| Crystal | Space group | Case | Method | Remark | Result |
|---|---|---|---|---|---|
| VSe | Cmcm | - | vdW-DF-cx | - | calculated bandgap energy 0.37 eV |
| InFe<sub>2</sub>O | I4<sub>1</sub>/amd | - | BEEF-vdW | not the ground state | magnetization M 0.00 μ_B/atom |
| alpha-MoNiO<sub>4</sub> | C2/m | under biaxial strain of +1.6% in the (100) plane | SevenNet-l3i5 (machine-learned potential) | - | V/N 13.0 A^3/atom |
| Al<sub>6</sub>Te<sub>2</sub>Se<sub>3</sub>S | P3m1 | - | rev-vdW-DF2 | - | V/N 26.5 A^3/atom |
| ZrHf<sub>3</sub>S<sub>5</sub>Te<sub>3</sub> | P3m1 | under biaxial strain of +0.8% in the (0001) plane | r²SCAN+rVV10 | - | electronic density of states near the Fermi level (within about 0.4 eV) 0.213 states/eV per atom |
| Ir<sub>2</sub>Pd<sub>3</sub>PtFe<sub>2</sub> | Pmmm | - | vdW-DF-C09 | - | electronic density of states near the Fermi level (within about 0.2 eV) 1.067 states/eV per atom; electron spin polarization in an energy window around E<sub>F</sub> -8.87 %; highest spin magnetic moment among all atomic sites 3.097 Bohr magnetons |
| ZnCa<sub>3</sub>O<sub>4</sub> | Amm2 | - | HSE06 | - | calculated bandgap energy 3.82 eV |
| MnFe3Co | I4mm | on the lattice of MnFe3Pt | r2SCAN | - | electronic density of states near the Fermi level (within about 0.2 eV) 0.804 states/eV per atom; electron spin polarization in an energy window around E<sub>F</sub> -67.58 %; highest spin magnetic moment among all atomic sites 3.638 Bohr magnetons |
| Al<sub>7</sub>Sb<sub>5</sub>As<sub>2</sub> | R3m | - | MACE-MPA-0 (machine-learned potential) | - | heat of formation -0.23 eV atom⁻¹ |
| YCaNa<sub>3</sub>S<sub>4</sub> | P-43m | - | PBEsol | - | elastic constant C<sub>44</sub> 11.55 GPa; isotropic Poisson ratio (VRH) 0.373; longitudinal sound velocity v<sub>l</sub> (polycrystalline) 5.071 km s⁻¹; transverse acoustic velocity v<sub>T</sub> in polycrystalline form 2.282 km s⁻¹; Debye temperature from elastic constants 256.4 K |
| UCd | P4/mmm | - | HSE06 | doubtful: it relaxed to a cell whose proportions differ from the given one's by over 8% | magnetization M 1.58 μ_B/atom |
| KAlSiO4 | I-4 | -1% biaxial strain in the (001) plane | r2SCAN | - | average electron effective mass 0.51 m₀ |
| Bi-IV | - | uniaxially strained by +4.5% along [001], zero transverse strain | HSE06 | doubtful | electronic density of states near the Fermi level (within about 0.2 eV) 0.504 states/eV per atom; strain energy E<sub>s</sub> 16.01 meV per atom |
| Ga<sub>2</sub>Al<sub>2</sub>SSe<sub>5</sub> | P-3m1 | - | HSE12 | doubtful | calculated minimum direct energy gap 1.091 eV |
| PtCdF<sub>6</sub> | P-31c | - | r2SCAN | - | calculated bandgap energy 2.78 eV |
| C2H12Ga2N2 | P21/c | at 8 GPa | rVV10 | - | hole effective mass m<sub>h</sub>* harmonically averaged over directions 1.415 m₀ |